According to r²SCAN+rVV10, from the Fermi surface, Zr4AsTe5 (No. 156) has a ⟨ħω_p⟩ of 2.71 eV.

According to r²SCAN, from the Fermi surface, SrPtSi (No. 198) has a ⟨ħω_p⟩ of 2.78 eV.

According to r²SCAN+rVV10, from the Fermi surface, Rb2Bi2O5 (No. 123) has a ⟨ħω_p⟩ of 4.20 eV.

At the r²SCAN+rVV10, from the Fermi surface level, BaCd (No. 221) shows a ⟨ħω_p⟩ of 4.70 eV.

At the r²SCAN, from the Fermi surface level, Zr3Si (P42/n) shows a ⟨ħω_p⟩ of 1.50 eV.

At the r²SCAN, from the Fermi surface level, KHf3Te6 (No. 12) shows a ⟨ħω_p⟩ of 2.45 eV.

At the r²SCAN, from the Fermi surface level, ScZr4N4 (No. 87) shows a ⟨ħω_p⟩ of 4.08 eV.

At the r²SCAN+rVV10, from the Fermi surface level, Nb3B2 (P-3m1) shows a ⟨ħω_p⟩ of 3.94 eV.